Computed values

W2CuAl5 (P4/mmm) by r²SCAN (remark: the crystal is unstable) -> energy given off on taking up solid Mg 0.92 eV per Mg atom
La2Ir2Si (C2/c) by r²SCAN (remark: the crystal is unstable) -> energy given off on taking up solid Mg 0.65 eV per Mg atom
β-SiB3 by r²SCAN -> energy given off on taking up solid Mg 1.31 eV per Mg atom, mass that the first step takes up as Mg 10.0 %
tetragonal Ga2GeTe (I-42d, #122) by r²SCAN -> energy given off on taking up solid Mg 1.15 eV per Mg atom, mass that the first step takes up as Mg 7.2 %